Calculated properties

Within HSE06, CsLi2As [Pmmn] is found to have a theoretical least direct gap of 1.42 eV.
Within r²SCAN, SrAsH [R3m] is found to have a theoretical least direct gap of 2.01 eV.
CaAgF3 [R-3] was studied in HSE06, where its theoretical least direct gap equals 4.28 eV.
K2SnBi2 [Ibam] was studied in HSE06, where its theoretical least direct gap equals 0.77 eV.
HfSb2O6 [P3] was studied in HSE06, where its theoretical least direct gap equals 2.95 eV.
CsHF2 [Immm] was studied in r²SCAN, where its theoretical least direct gap equals 7.46 eV.
Within HSE06, W2MoSe6 [P-62m] is found to have a theoretical least direct gap of 1.84 eV.
Li3BiZn2O6 [C2/m] was studied in HSE06, where its theoretical least direct gap equals 3.21 eV.
Within HSE06, RbNbO2Cl2 [P21/m] is found to have a theoretical least direct gap of 3.75 eV.
Within HSE06, CaSnSb2Br4 [P21/m] is found to have a theoretical least direct gap of 1.65 eV.
Within HSE06, SrPbO2 [P21/m] is found to have a theoretical least direct gap of 3.32 eV.
Within HSE06, TbCuTe2 [P3m1] (remark: 4f levels left out) is found to have a theoretical least direct gap of 2.07 eV.